Computed values

- bare Mo(110), surface Mo atom (bonded to 10 Mo, and to Mo of the adsorbate; 0.1 Å below the adsorbate-free surface's top heavy atom; one of 2 alike) beside the adsorbed product of the step MoCl3* → MoCl2* + Cl* (earlier: MoCl5 dissociates at its bond to Cl, then the fragment gives Cl to the face), coverage 0.89 per nm²: r²SCAN on r²SCAN+rVV10 geometries (remark: the product may have lower forms) ground-state Bader charge of Mo 0.00 e, Bader charge of Mo with the core hole (hole charge included) -0.47 e, spread of the Mo 3d5/2 initial-state shifts across like atoms (highest minus lowest) 0.25 eV